r2SCAN run on V2Ni4Pt3 (P-1, triclinic) finished: D(EF) = 1.01 per eV per atom
r2SCAN+rVV10 run on Sn3SeS2 (Immm, orthorhombic) finished: calculated SOC-corrected band gap = 0.17 eV
r2SCAN run on La2Pd6BAs (R-3m, rhombohedral) finished: Fermi-level DOS projected onto La 5d orbitals (per eV per La atom) = 0.46, Fermi-level DOS projected onto La 4f orbitals (per eV per La atom) = 0.038, Fermi-level DOS projected onto Pd 4d orbitals (per eV per Pd atom) = 0.14, Fermi-level DOS projected onto B 2p orbitals (per eV per B atom) = 0.26, Fermi-level DOS projected onto As 4s orbitals (per eV per As atom) = 0.016, Fermi-level DOS projected onto As 4p orbitals (per eV per As atom) = 0.30
r2SCAN run on CaRhGe (P4/nmm, tetragonal) finished: D(EF) = 0.48 per eV per atom
r2SCAN run on Sc2HfRh5Si2 (P4/mbm, tetragonal) finished: worst-axis resistivity scaling figure of merit ρ0 × λ = 69.6 ×10⁻¹⁶ Ω m²
r2SCAN+rVV10 run on NiGeTe4 (P2/m, monoclinic) finished: reflection dip wavelength λ_dip = 390 nm, reflectance at the dip = 43 %
r2SCAN run on YNiAl (P-62m, hexagonal) finished: mean net atomic charge of Y from Bader analysis = 1.55 e, mean net atomic charge of Ni from Bader analysis = -2.04 e, mean net atomic charge of Al from Bader analysis = 0.49 e
r2SCAN+rVV10 run on Ba3ScP3 (Pnma, orthorhombic) finished: mean net atomic charge of Ba from Bader analysis = 1.32 e, mean net atomic charge of Sc from Bader analysis = 1.64 e, mean net atomic charge of P from Bader analysis = -1.86 e
r2SCAN run on CsPrP4O12 (P2_1, monoclinic) (remark: 4f levels left out) finished: calculated volume deformation potential of the minimum direct band gap = -2.03 eV, bulk modulus (K) = 48.3 GPa
r2SCAN run on ScSn (I4_1/amd, tetragonal) finished: optical absorption per unit volume of a small spherical particle in water between 400 and 700 nm = 10 μm²/μm³, optical absorption per unit volume of a small spherical particle in water between 700 and 1350 nm = 4.4 μm²/μm³
r2SCAN run on Pd6GaBi (P4/mmm, tetragonal) finished: Bi 6s electron count per atom (filled states) = 1.7, bismuth 6s band centre (filled states only, Fermi level at zero) = -11.18 eV, Bi 6p electron count per atom (filled states) = 2.9, bismuth 6p band centre (filled states only, Fermi level at zero) = -4.60 eV
r2SCAN+rVV10 run on (C6H6O2)(C10H2N4) (P-1, triclinic) finished: rate of change of the band gap with pressure = 26.1 meV/GPa, calculated slope of Eg versus the natural logarithm of volume = -0.34 eV, calculated volume deformation potential of the minimum direct band gap = -0.56 eV, bulk modulus (K) = 12.9 GPa
r2SCAN run on BaCdGaF7 (C2/c, monoclinic) finished: DOS effective mass md* of the conduction band = 0.56 m_e, electron effective density of states (Nc) at 300 K = 1.1e+19 per cm³, E_CB2 − E_CB1 = 0.58 eV, effective mass of holes = 37 m_e, mdh* = 15 m_e, effective density of states for holes at T = 300 K = 1.4e+21 per cm³
r2SCAN run on Ac2UO6 (Immm, orthorhombic) finished: hole mass along the b-axis = 1.5 m_e, a-axis hole effective mass = 1.9 m_e, effective hole mass along the crystallographic c axis = 15 m_e
HSE06 run on CuClF (Pmmn, orthorhombic) finished: largest sphere-integrated Cu moment magnitude = 0.72 μ_B, largest sphere-integrated Cl moment magnitude = 0.16 μ_B
r2SCAN run on LiEuP3O9 (P-1) finished: average Bader volume of Li = 3.4 Å^3, average Bader volume of Eu = 18.0 Å^3, average Bader volume of P = 2.9 Å^3, average Bader volume of O = 16.1 Å^3